wurtzite-kesterite copper zinc silicon sulfide, Si 2p core electrons, reference: silicon, in space group 227 by DFT (r2SCAN) → binding energy from the valence band top 101.08 eV, binding energy shift 2.29 eV, initial state part of the shift 1.91 eV, screening part of the shift 0.39 eV
Ba2NBr (R-3m) by r2SCAN+SOC (remark: The undoped crystal's own electrons and holes change the coefficient by 10 μV/K or more up to 10¹⁸ per cm³ at 900 K, and the second set's often at heavier doping and lower temperature too. Those values hang on the gap, and on giving electrons and holes the same relaxation time. r2SCAN usually makes a gap too narrow. HSE06 gives these bands a gap of 1.90 eV) → undoped carriers of each sign (900 K) 2e+17 per cm³
indium(III) selenide (In2Se3) (Imm2) by r2SCAN+SOC (remark: The undoped crystal's own electrons and holes change the coefficient by 10 μV/K or more up to 10¹⁸ per cm³ at 600 K and up to 10¹⁹ at 900 K, and the second set's often at heavier doping and lower temperature too. Those values, of which some even have their sign reversed, hang on the gap, and on giving electrons and holes the same relaxation time. r2SCAN usually makes a gap too narrow. HSE06 gives these bands a gap of 1.14 eV) → undoped Seebeck coefficient (a, 600 K) -191 μV/K, undoped Seebeck coefficient (a, 900 K) -114 μV/K, undoped Seebeck coefficient (b, 600 K) -590 μV/K, undoped Seebeck coefficient (b, 900 K) -415 μV/K, undoped Seebeck coefficient (c, 600 K) -492 μV/K, undoped Seebeck coefficient (c, 900 K) -346 μV/K
Pb2HgCrO6 (P-1) by r2SCAN+rVV10 → mean on site force constant (Pb) 116 N/m, mean on site force constant (Hg) 239 N/m, mean on site force constant (Cr) 966 N/m, mean on site force constant (O) 217 N/m
MgTi4O8 (P1) by r2SCAN+U and HSE06 (remark: signs depend on the cell's orientation) → piezoelectric strain coefficient (d21) 9.8 pC/N, piezoelectric strain coefficient (d22) -14.6 pC/N, piezoelectric strain coefficient (d23) 3.4 pC/N, piezoelectric strain coefficient (d24) -27.8 pC/N, piezoelectric strain coefficient (d25) -7.5 pC/N, piezoelectric strain coefficient (d26) 44.7 pC/N
gallium telluride (GaTe) (R3m), at 600 K by r2SCAN+rVV10 → cubic forces at classical thermal displacements percent of harmonic 26, four phonon percent of heat carrying phonons scattering 21, tunnelling percent of conductivity 1
Y2HfS5 (Pnma) by DFT (r2SCAN) → Frohlich binding (hole) 40 meV, Frohlich binding (electron) 43 meV
Ba2Cu3P4 (Ibam), p-type carriers by HSE06+SOC → Seebeck coefficient at 900 K (doping 1e+18 per cm³) -3 μV/K, Seebeck coefficient at 900 K (doping 1e+19 per cm³) -3 μV/K, Seebeck coefficient at 900 K (doping 1e+20 per cm³) -4 μV/K, Seebeck coefficient at 900 K (doping 1e+21 per cm³) -13 μV/K
Ag2Cr3TaS8 (R-3m) by DFT (r2SCAN) → nearest neighbours (Cr–S) 2.41 Å, nearest neighbours (Ag–S) 2.43 Å, nearest neighbours (Ta–S) 2.46 Å
Ta3B2 (P4/mbm) by DFT (r2SCAN) → plasma energy 4.8 eV, root mean square Fermi speed 0.66 ×10⁶ m/s, states of both spins at Fermi level 0.25 per eV per atom, electron phonon coupling lambda 0.21, transport electron phonon coupling 0.21, phonon energy below which half of the transport coupling lies 22 meV
tricalcium aluminate (Ca3Al2O6) (I4/mmm) by DFT (r2SCAN) → rms displacement at 298 K (Ca, c) 0.070 Å, rms displacement at 298 K (Ca, perpendicular to c) 0.079 Å, rms displacement at 298 K (Al, c) 0.060 Å, rms displacement at 298 K (Al, perpendicular to c) 0.060 Å, rms displacement at 298 K (O, c) 0.090 Å, rms displacement at 298 K (O, perpendicular to c) 0.082 Å
Cr2NiB2 (Immm), at 300 K by DFT (r2SCAN) → frequency below which heat is carried in 100 nm grains (50%) 161 cm-1, frequency below which heat is carried in 100 nm grains (90%) 254 cm-1